First-principles data

formula	space group	system	method	remark	result
extra Ir atom in amorphous SiO<sub>2</sub> with one OH group per six Si	-	net charge -1, mean of per-cell minimum-energy sites	r2SCAN meta-GGA	the glass is a bond-switching model	Bader charge of Ir -0.06 e; net spin moment 0.0 μB
nickel monoaluminide	#221	Ir dopant on a Ni site	r2SCAN meta-GGA	-	Bader charge of Ir -3.52 e; magnetic moment of Ir 0 μB; relaxation volume 4.5 Å³; shortest Ir-Al distance 2.53 Å; shortest Ir-Ni distance 2.85 Å
Ir atom dissolved interstitially in amorphous Ga<sub>2</sub>O<sub>3</sub>	-	charge state +2, averaged over cells	r2SCAN meta-GGA	a learned potential made the glass	Bader charge of Ir (at the transition state of migration) 0.91 e; net spin moment (at the transition state of migration) 1 μB; distance from Ir to its nearest atom (at the transition state of migration) 1.93 Å; strain energy of the glass (at the transition state of migration) 4.97 eV
tantalum nitride	#189	vacancy-mediated migration of Ir, on the Ta sublattice, in a pair with one Ta vacancy	r2SCAN meta-GGA	-	Bader charge of Ir (at the transition state) -0.23 e; magnetic moment of Ir (at the transition state) 0.01 μB; relaxation volume (at the transition state) 5.4 Å³; shortest Ir-N distance (at the transition state) 2.04 Å; shortest Ir-Ta distance (at the transition state) 2.49 Å
bare Ir(111) surface	-	surface Ir atom (bonded to 9 Ir, and to W of the adsorbate; 0.3 Å above the adsorbate-free surface's top heavy atom) beside the adsorbed product of the step WF6 → WF5* + F*, 0.98 nm⁻² coverage	r²SCAN on r²SCAN+rVV10 geometries	the product may have lower forms	Bader charge of Ir (ground state) -0.38 e; Bader charge of Ir (with the core hole, counting its charge) -0.51 e
niobium monocarbide	#225	vacancy-mediated migration of Ir, on the Nb sublattice, in a pair with one Nb vacancy	r2SCAN meta-GGA	-	Bader charge of Ir (in the lowest state) 0.55 e; magnetic moment of Ir (in the lowest state) 0 μB; relaxation volume (in the lowest state) -4.4 Å³; shortest Ir-C distance (in the lowest state) 2.19 Å
additional Ir atom in phosphosilicate glass (PSG) containing one P atom for every eight Si atoms	-	net charge +2, mean of per-cell minimum-energy sites	r2SCAN meta-GGA	the glass is a bond-switching model	Bader charge of Ir 1.11 e; net spin moment 1 μB
Ir atom dissolved interstitially in amorphous Ta<sub>2</sub>O<sub>5</sub>	-	charge state +3, averaged over cells	r2SCAN meta-GGA	a learned potential made the glass	Bader charge of Ir (at the start of migration) 1.48 e; net spin moment (at the start of migration) 0.0 μB; distance from Ir to its nearest atom (at the start of migration) 2.00 Å; strain energy of the glass (at the start of migration) 4.11 eV
AlNTi<sub>2</sub>	#194	Ir dopant on an Al site	r2SCAN meta-GGA	-	Bader charge of Ir -3.01 e; magnetic moment of Ir 0 μB; relaxation volume -1.8 Å³; shortest Ir-Ti distance 2.82 Å; shortest Ir-Al distance 2.87 Å
gold	#225	vacancy-mediated migration of Ir, on the Au sublattice, in a pair with one Au vacancy	r2SCAN meta-GGA	-	Bader charge of Ir (in the lowest state) 0.01 e; magnetic moment of Ir (in the lowest state) 0 μB; relaxation volume (in the lowest state) -10.1 Å³; shortest Ir-Au distance (in the lowest state) 2.86 Å
NiSi	Pnma	Ir migration by the vacancy mechanism, starting from Ir on Si's site and a vacancy of Si, whose lowest pair has Ir moved to Ni's site, axes b < a < c	r2SCAN meta-GGA	-	Bader charge of Ir (in the lowest state) -1.88 e; magnetic moment of Ir (in the lowest state) 0 μB; relaxation volume (in the lowest state) -1.5 Å³; shortest Ir-Si distance (in the lowest state) 2.32 Å; shortest Ir-Ni distance (in the lowest state) 2.61 Å